First-principles data

formula	space group	system	functional	E_form [eV/atom]
TiCrMn	I4mm	-	HSE06 hybrid DFT	0.79
Gd₂Ir₃Rh₃C₂	R3̄m	1 + 1 superlattice	PET-OMat-S (machine-learned potential)	-0.37